Computed values

| compound | space group | case | theory | remark | result |
|---|---|---|---|---|---|
| bare β-Ga2O3(010) | - | C atom (in C3H9Si; bonded to 3 H and Si; one of 3 alike) of the adsorbed product of the step SiMe3(NMe2) → SiMe3* + NMe2*, coverage 0.73 per nm² | HSE06 ΔSCF on r²SCAN+rVV10 geometries | not checked against measurements; the surface is metastable, as it has a lower form; the product may have lower forms | C 1s binding energy shift vs. C bound to 3 H and Si in gas-phase DMATMS 0.25 eV |
| Al(CH3)2Cl2_ads → Al(CH3)2Cl_ads + Cl_ads on aluminum-terminated Al3Ta(110) | - | - | harmonic transition-state theory on rev-vdW-DF2 | this method missed its lab check on barriers; an earlier saddle may be higher | log10 k_fwd (s⁻¹) at 200 °C 6.8; log10 k_fwd (s⁻¹) at 300 °C 7.9; log10 k_fwd (s⁻¹) at 400 °C 8.7; log10 kb (s⁻¹ per site, unit coverages) at 300 °C 6.7 |
| decomposition of surface-bound MoOF4 to surface-bound MoOF3 and fluorine adatom on Mo(111) | - | - | r²SCAN+rVV10//rev-vdW-DF2 | this method puts whole depositions too far uphill | reaction energy E_rxn, non-interacting separate adsorbates -1.11 eV |
| single ruthenium adatom on Co(0001) whose surface layer is a quarter In | - | - | RPBE | the adatom is metastable, as it's lower once it enters or rearranges the surface; the added element's arrangement is assumed | nearest-neighbour distance to Co at the preferred adsorption site 2.41 Å; height h at the preferred adsorption site, above the top atom of the clean surface 0.87 Å; Bader charge in the most favourable adsorption site -0.32 e; unsigned Hirshfeld spin moment of the adatom in its ground-state adsorption site 1.90 μ_B |
| W(110) with 3.5×10¹⁴ F/cm² on its terrace | - | etch step *WF4 + *F → WF5(g) (the W is an adatom, and takes F from the terrace), cell area 1.13 nm² | RPBE//r²SCAN+rVV10 | not checked against measurements; the open-shell product is less sure; the reference surface isn't in its lowest form; the surface rearranged as it relaxed | net reaction energy after product desorption 2.97 eV; product desorption energy 2.33 eV; desorption energy of the gaseous product from its lowest adsorbed form found 2.38 eV |
| Cl-terminated Si(100)-(2×1), one Cl per dimer atom | - | etch step Cl2(g) → Cl (near the surface, with no covalent bond to it) + Cl (on a further Si), with none of the surface's bonds parted (the first reaction of Cl2 near the Si-Ge back bond of (*Ge)SiCl3; once the site has reacted with 2 Cl2; Ge in place of three of the site's Si neighbours), cell area 1.18 nm² | HSE06-D3(BJ)//r²SCAN+rVV10 | not checked against measurements; includes the strain of a crowded layer | adsorption energy before reaction (negative if bound) -0.22 eV |
| surface-bound cyclo-CH(SiH3)CHCHCHCH on Si-terminated, (210)-oriented TiSi (unit cell with b < c < a) | - | - | rev-vdW-DF2 | - | change in zero-point vibrational energy (ZPVE) upon adsorption 0 eV; net atoms-in-molecules (AIM) charge of the adsorbate -0.59 e; adsorption-induced work function shift Δφ for a surface area of 0.97 nm² per adsorbate -0.32 eV; highest adsorbate normal-mode frequency (harmonic approximation) 3134 1/cm |
| monoanion [SbF2(OH)2]⁻ in water solution | - | sawhorse geometry, spin singlet | ωB97M-V/SMD//B3LYP-D4 with no outer waters | - | intrinsic atomic orbital partial charge on antimony 1.64 e; mean partial charge per fluorine ligand in the intrinsic atomic orbital basis -0.74 e; average intrinsic atomic orbital (IAO) charge per OH ligand -0.57 e; partial charge on the most positive H atom from intrinsic atomic orbital analysis 0.385 e |
| m-ZrO2 | - | vacancy-germanium pair (V_O–Ge_Zr), O site (3 × Zr, 2.05–2.16 Å), q = 0 | r²SCAN | such values missed their lab check | ΔEB(O 1s) w.r.t. perfect bulk (initial-state approx., 1 atom, 5.0 Å from defect center) -0.28 eV; ΔEB(O 1s) w.r.t. perfect bulk (initial-state approx., 1 atom, 5.1 Å from defect center) 0.44 eV |
| the gas-phase reaction Zr(vinyl)Cl3 → ZrHCl3 + C2H2 | - | - | PBE0-D3(BJ) | - | modulus of the imaginary harmonic frequency of the transition structure 54 1/cm; length of the C-H bond being cleaved at the first-order saddle point 2.147 Å; length of the Zr-C bond being cleaved at the first-order saddle point 2.589 Å; internuclear distance of the partially formed Zr-H bond in the activated complex 1.835 Å |
| polar orthorhombic (Pca21) ZrO2 with Ca on 3.12% of the cation sites and compensating vacancies on 1.56% of the O sites | - | (111) film at 0% biaxial strain, one quasi-random Zr31CaO63 cell, uniform polarization reversal with the polar and spacer layers swapping roles | LDA | not checked against measurements | ferroelectric switching barrier 39.9 meV per formula unit; energy of the switched state relative to the initial state, with the dopant sites unchanged 20.6 meV per formula unit; Ps = ΔP/2 along the c axis 51.6 μC cm⁻² |
| AlN(0001) with 0.75 ML NH2 + 0.25 ML NH3 on the surface Al atoms | - | reaction N-H* + HfCp(OMe)3 → N-Hf(OMe)3* + CpH (HfCp(OMe)3 = (cyclopentadienyl)trimethoxohafnium), supercell area of 1.00 nm² | r²SCAN+rVV10 | not checked against measurements; the polar slab has an unscreened field | ΔE, separated reactants → adsorbed products -0.95 eV; ΔEr for non-interacting reactants going to non-interacting products -0.57 eV; reaction energy between isolated reactants and isolated products, surface annealed -0.71 eV; desorption energy of the gaseous by-product 0.38 eV |
| am-InGaZnO4 | - | In atom (bonded to 6 O; 3.00 Å from the defect) at interstitial H (charge +1; as a hydroxyl; nearest metals In at 2.5 Å, Ga at 2.5 Å, Zn at 2.5 Å, In at 2.5 Å and In at 3.0 Å) | HSE06 on r²SCAN geometries | such values missed their lab check, which had only other elements; a learned potential made the glass | ¹¹⁵In quadrupole coupling C_Q (eQV_zz/h) -200 MHz |
| α-quartz SiO2 | P3221 | Sn on Si's site next to interstitial H, charge -1, atom: Sn with 3 O at 2.04 to 2.08 Å, part of the defect | r²SCAN ΔSCF | such values missed their lab check, which had only other elements | Sn 3d core-level binding energy shift relative to substitutional Sn on the Si site in charge state 0 -2.99 eV; initial-state term of ΔEB(Sn 3d) (reference: Sn on the Si site, defect charge 0) -2.73 eV; Sn 3d XPS shift due to final-state effects (referenced to tin substituting for silicon in the 0 charge state) -0.26 eV |
| gas-phase dissociative ionization e⁻ + SrCp2 → SrCp + Cp⁺ + 2 e⁻ | - | - | B2GP-PLYP-D3(BJ)//ωB97X-D3(BJ) | not checked against measurements | thermochemical threshold at 0 K 12.11 eV |
| CsCl-type TlCa | Pm-3m | - | RPBE + Boltzmann transport with electron-phonon scattering | the same calculation in r2SCAN missed its lab check on Hall coefficients for a constant mean free path; may not be converged | ordinary Hall effect (OHE) coefficient at 295 K (weak field, negative for electrons) 0.141 ×10⁻¹⁰ m³/C; phonon-limited Hall mobility μH at 295 K 0.98 cm²/(V s) |
| InP (F-43m) with 6.25% of the In atoms replaced by Cd (1.2×10²¹ cm⁻³) | - | periodically repeated neutral impurity, at the pure host's r2SCAN+rVV10 lattice constants, SOC not included | HSE06 on r²SCAN geometries | this method missed its lab check | increase in the optical absorption threshold energy 0.485 eV; hole optical effective mass 0.523 m₀; ħω_p 1.80 eV |
| surface reaction HCN* → CN* + H* on the Si-terminated MnP-type RhSi(011) surface (axes b < a < c) | - | - | harmonic transition-state theory on r²SCAN+rVV10//rev-vdW-DF2 | the same calculation in rev-vdW-DF2 missed its lab check on barriers | log10 k_fwd (s⁻¹) at 200 °C 3.1; log10 k_fwd (s⁻¹) at 300 °C 4.9; log10 k_fwd (s⁻¹) at 400 °C 6.2; log10 kb (s⁻¹ per site, unit coverages) at 300 °C 2.9; reactive sticking coefficient at 300 °C (log10) -1.9 |
| an O vacancy in amorphous In-Ga-Zn oxide (In:Ga:Zn = 1:2:1) | - | 171-atom sample no. 4, Fermi level at the conduction band minimum, against ½O2 | DD-PBE0 | a learned potential made the glass; not checked against measurements | defect formation energy at the lowest-energy site, q = +2 2.99 eV; defect formation energy at the lowest-energy site, q = 0 2.79 eV |
| SnS2 (top)/GaSe (bottom) bilayer with antiparallel orientation and AbbA BaC stacking | - | sites labeled bottom to top, uppercase for anions and lowercase for cations, strained to the same lattice parameter | rev-vdW-DF2 | not checked against measurements | valence band maximum with respect to the top-surface vacuum level -6.112 eV; CBM vs. vacuum (top surface) -5.569 eV |
| decomposition of surface-bound SiOH to surface-bound OH and silicon adatom on Ru(10-15) | - | - | harmonic transition-state theory on RPBE//rev-vdW-DF2 | - | log10 k_fwd (s⁻¹) at 200 °C 1.6; log10 k_fwd (s⁻¹) at 300 °C 3.5; log10 k_fwd (s⁻¹) at 400 °C 4.9; log10 kb (s⁻¹ per site, unit coverages) at 300 °C 4.7 |
| interstitial N at the coincidence interface of Al3Sc(111) with Si-terminated 3C-SiC(111) | - | one solute atom per 1.16 nm², with SiC strained 4.1% and 4.1% to fit a 4:13 surface-cell match at 13.9° rotation | r²SCAN | not checked against measurements; an idealized interface, with no sites tried inside the SiC; the conductor would break within itself first | free-surface segregation energy from an interstitial site in bulk Al3Sc (negative if bound), solute on the Al3Sc fracture surface -0.64 eV |
| reactant complex of the gas-phase protolysis Rh(acac)(cod) + N2H4 → Rh(NH2NH)(cod) + Hacac | - | singlet; Hacac: acetylacetone (enol), acac: acetylacetonate, cod: 1,5-cyclooctadiene | PW6B95-D3(BJ)//ωB97X-D3(BJ) | not checked against measurements | enthalpy minus the summed enthalpies of the isolated reactants, all at 298 K -26.0 kJ/mol |
| β-Si3N4(0001) with 6.0 OH and 6.0 NH per nm² | - | reaction O-[C3H9Si]* + Hf(NMe2)4 → O-Hf(NMe2)3* + [C3H9Si]NMe2 (Hf(NMe2)4 = tetrakis(dimethylamido)hafnium) at a full inhibitor layer of (dimethylamino)trimethylsilane (bound by SiMe3(NMe2) + H* → SiC3H9* + C2H7N; 2.0 per nm²), 1.50 nm² cell | HSE06-D3(BJ)//r²SCAN+rVV10 | not checked against measurements; from a constrained structure, not a true saddle; the slab has a lower form | saddle-point energy relative to the isolated reactants 1.94 eV; activation barrier relative to the adsorbed state 2.53 eV |
| Pd2YGe | Pnma | r2SCAN-optimized geometry, lattice parameters a > b > c | HSE06 + Boltzmann transport with a constant mean free path | the same calculation in r2SCAN missed its lab check; so anisotropic that a polycrystal's value can lie far from the mean | 295 K Hall concentration (unsigned, from the mean Hall coefficient) 1.58 ×10²² cm⁻³; ratio of Hall mobility to mean free path (in nm) at 295 K 1.13 cm²/(V s) |
| cerium-doped SnO2 (P42/mnm) with [Ce_Sn] = 5.7×10²⁰ cm⁻³ (2.08% of that sublattice) | - | regularly spaced neutral dopants, constrained to the pristine r2SCAN cell | r²SCAN | not checked against measurements | mean lattice strain Δa/a on cell relaxation 0.205 %; c-axis lattice strain upon cell relaxation 0.260 %; in-plane lattice strain (⊥ c) on relaxing the cell 0.177 %; dopant lattice expansion coefficient β = (Δa/a)/N 3.56 Å^3; theoretical ΔEg from dopant-induced strain only -0.073 eV |
| a-Al2O3 (7.2 OH/nm²) | - | MoCl5 adsorbed on a full inhibitor layer of isopropanol (bound by iPrOH + OH* → C3H7O* + H2O; 3.6 per nm²), less one molecule per cell,, supercell area of 1.11 nm² | rev-vdW-DF2//r²SCAN+rVV10 | not checked against measurements; one patch of a glass that a learned potential made; the slab has a lower form | energy of molecular adsorption, with negative values meaning bound -0.79 eV |
| the reaction AlH(CH3)Cl* → AlH(CH3)* + Cl* on Al/Ni-terminated NiAl(110) | - | - | optB88-vdW//rev-vdW-DF2 | this method puts whole depositions too far uphill | reaction energy E_rxn, non-interacting separate adsorbates 0.48 eV |
| ferroelectric orthorhombic HfO2 | - | oxygen divacancy (V_O–V_O), charge +1, spin 1/2, on the O site with 3 Hf at a mean 2.10 Å and the O site with 4 Hf at a mean 2.18 Å, about C1 symmetry, nucleus: O with 3 Hf at 2.05 to 2.13 Å, 3.22 Å from the atom with the most spin | r²SCAN on HSE06 geometries | the electron may be partly the host's own | CQ(¹⁷O) 1.13 MHz; net unpaired spin inside the atomic Voronoi polyhedron 0.044 electrons |
| amorphous MoO3 with 4.1 OH per nm² (a model of molybdenum's native oxide) | - | reaction O-H* + Ru(tmm)(CO)3 → O-Ru(CO)3(tmm·H)* (Ru(tmm)(CO)3 = tricarbonyl(trimethylenemethane)ruthenium) at a full inhibitor layer of (dimethylamino)trimethylsilane (bound by SiMe3(NMe2) + H* → SiC3H9* + C2H7N; 2.7 per nm²), 1.46 nm² cell | r²SCAN+rVV10 | not checked against measurements; a surface atom is drawn up, over an unknown barrier; one patch of a glass that a learned potential made | ΔE, separated reactants → adsorbed products -0.14 eV |
| Sn2CuLi2 | I41/amd | r²SCAN geometry | r²SCAN | - | specific Sharvin conductance, (001) plane 0.389 ×10¹⁵ S/m²; specific Sharvin conductance, (100) plane 0.455 ×10¹⁵ S/m²; specific Sharvin conductance, (110) plane 0.459 ×10¹⁵ S/m²; specific Sharvin conductance, (101) plane 0.456 ×10¹⁵ S/m²; specific Sharvin conductance, (111) plane 0.459 ×10¹⁵ S/m² |
| reaction AlCpI2* → AlCpI* + I* on Al/Sc-terminated Al3Sc(111) | - | - | RPBE//rev-vdW-DF2 | - | Ea from the adsorbed reactant 0.10 eV; TS energy vs. gas-phase reactant -0.79 eV |